Computed values

- GaTiZr$_{2}$ in P4/mmm, no. 123: r²SCAN distance between the nearest zirconium and gallium atoms 2.97 angstrom, distance between the nearest zirconium and titanium atoms 2.97 angstrom
- AsMn$_{2}$Te$_{2}$ in R-3m, no. 166: r2SCAN+rVV10 mean Bader charge on manganese atoms 0.91 e, mean Bader charge on arsenic atoms -0.93 e, mean Bader charge on tellurium atoms -0.44 e
- Rh$_{6}$SbW in P4/mmm, no. 123: r²SCAN electric field gradient V$_{zz}$ at W 2.99 ×10²¹ V/m², asymmetry parameter of the electric field gradient at W 0.00, electric field gradient V$_{zz}$ at Sb 6.26 ×10²¹ V/m², asymmetry parameter of the electric field gradient at Sb 0.00, magnitude of C$_{Q}$(Sb) 82.3 MHz, frequency of the uppermost Sb NQR line 24.7 MHz
- CrCo6Ga5 in Cmmm: r²SCAN mean Cr Bader volume 10.0 Å³, mean Co Bader volume 12.0 Å³, mean Ga Bader volume 11.5 Å³
- AgMnO$_{3}$ in Cmmm, no. 65: r2SCAN+U atomic volume 11 A^3/atom
- Al$_{2}$Mg$_{2}$Sr in I4/mmm, no. 139: r²SCAN mean Sr Bader volume 21.6 Å³, mean Mg Bader volume 9.7 Å³, mean Al Bader volume 43.9 Å³
- Ag$_{2}$CuPt in Pmm2, no. 25: r²SCAN (ρλ)_max (worst transport axis) 14.6 ×10⁻¹⁶ Ω m²
- HfNb$_{2}$Te$_{2}$ in I4/mmm, no. 139: r2SCAN+rVV10 bare plasma frequency ω$_{pl}$ 3.53 eV, Fermi velocity v$_{F}$ (rms) 4.27 ×10⁵ m/s, interconnect figure of merit ρλ 18.3 ×10⁻¹⁶ Ω m², ω$_{p}$,min 1.64 eV, maximum Drude plasma frequency 4.17 eV, best-axis ρλ 13.4 ×10⁻¹⁶ Ω m²
- CrGa$_{2}$Pt$_{9}$ in P4/mmm, no. 123: r²SCAN ρ 18.1 g cm⁻³
- FeGeP$_{6}$ in C2/m, no. 12: r²SCAN 400–700 nm absorption cross section per volume of a sphere in water in the small-particle limit 5.4 μm²/μm³, 700–1350 nm absorption cross section per volume of a sphere in water in the small-particle limit 1.9 μm²/μm³
- HfInTiZr in P4/nmm, no. 129: r²SCAN electric field gradient V$_{zz}$ at In 5.06 ×10²¹ V/m², asymmetry parameter of the electric field gradient at In 0.02, magnitude of C$_{Q}$(In) 94.5 MHz, frequency of the uppermost In NQR line 15.8 MHz
- InTa3O9 in P21/m: r²SCAN n-type DOS effective mass 1.1 m_e, effective DOS N$_{c}$ (T = 300 K) 2.8e+19 cm⁻³, energy distance from the lowest conduction band to the next 0.42 eV, effective mass (holes) 2.5 m_e, m*$_{DOS}$,h 3.9 m_e, effective valence band density of states (300 K) 1.9e+20 cm⁻³
- AgCo$_{6}$Y$_{12}$ in Im-3, no. 204: r²SCAN formation energy from the elements -0.1 eV atom⁻¹
- AlFe$_{6}$Hf$_{5}$ in Immm, no. 71: r²SCAN Fermi-level density of states 0.23 per eV per atom
- KSn2I5 in I4/mcm: r2SCAN+rVV10 energy separation between the two highest valence bands 0.00 eV
- C$_{8}$Re$_{3}$U$_{5}$ in P4/mbm, no. 127: r²SCAN Fermi-level density of states 0.60 per eV per atom
- CaPd3Ga2 in P6/mmm: r²SCAN mean Ca Bader volume 14.4 Å³, mean Pd Bader volume 21.0 Å³, mean Ga Bader volume 14.7 Å³
- GaSb2Te2Cl4 in P-1: r2SCAN+rVV10 mean Bader charge on gallium atoms 1.64 e, mean Bader charge on antimony atoms 0.62 e, mean Bader charge on tellurium atoms -0.21 e, mean Bader charge on chlorine atoms -0.61 e
- KO$_{12}$Ti$_{2}$V$_{3}$ in R-3c, no. 167: r²SCAN mean Bader charge on potassium atoms 0.90 e, mean Bader charge on titanium atoms 2.43 e, mean Bader charge on vanadium atoms 2.30 e, mean Bader charge on oxygen atoms -1.05 e
- Br$_{6}$CsCuY in P1, no. 1: r2SCAN+U+rVV10 magnetisation μ$_{0M}$ 0.039 T
- TlBa2CuO5 in P4/mmm: r²SCAN distance between the nearest copper and oxygen atoms 1.89 angstrom, distance between the nearest thallium and oxygen atoms 2.05 angstrom, distance between the nearest barium and oxygen atoms 2.73 angstrom
- Th6Mg23 in Fm-3m: r²SCAN 11 component of the elastic stiffness tensor in Voigt notation 74.1 GPa, 12 component of the elastic stiffness tensor in Voigt notation 32.6 GPa, 44 component of the elastic stiffness tensor in Voigt notation 36.7 GPa
- Ca3InP in C2/m: r2SCAN+rVV10 interband ε$_{2}$ averaged over 800–2500 nm 9.3
- RaSrS2 in R-3m: r2SCAN+rVV10 distance between the nearest strontium and sulfur atoms 3.06 angstrom, distance between the nearest radium and sulfur atoms 3.25 angstrom
- Ga$_{3}$La$_{2}$Pd$_{4}$Sc in P-4m2, no. 115: r²SCAN formation energy from the elements -0.9 eV atom⁻¹
- Gd$_{2}$Rb$_{2}$S$_{3}$Te in P3m1, no. 156: r2SCAN+rVV10 in-plane (ab) hole effective mass 0.56 m_e
- CoFe$_{14}$Si in Cmmm, no. 65: r²SCAN mean Bader charge on iron atoms 0.04 e, mean Bader charge on cobalt atoms -0.18 e, mean Bader charge on silicon atoms -0.38 e
- CsMgS$_{3}$Y in Cmcm, no. 63: r2SCAN+rVV10 atomic volume 28 A^3/atom
- Hg2Ta2O7 in Fd-3m: r²SCAN mercury 5d occupation number per atom 9.9, Hg 5d-band center vs. VBM (occupied states) -4.57 eV, tantalum 5d occupation number per atom 2.3, Ta 5d-band center vs. VBM (occupied states) -3.66 eV, oxygen 2p occupation number per atom 5.0, O 2p-band center vs. VBM (occupied states) -2.23 eV
- actinium oxybromide (AcOBr) in P4/nmm, no. 129: r²SCAN CBM effective mass 0.51 m_e
- C$_{2}$InNaO$_{6}$ in R-3, no. 148: r²SCAN indium 5s occupation number per atom 0.5, In 5s-band center vs. VBM (occupied states) -6.46 eV, indium 5p occupation number per atom 0.8, In 5p-band center vs. VBM (occupied states) -5.40 eV, carbon 2p occupation number per atom 1.4, C 2p-band center vs. VBM (occupied states) -5.90 eV
- Ag$_{4}$GeMg$_{3}$ in I4/mmm, no. 139: r²SCAN theoretical band gap E$_{g}$ 0.0 eV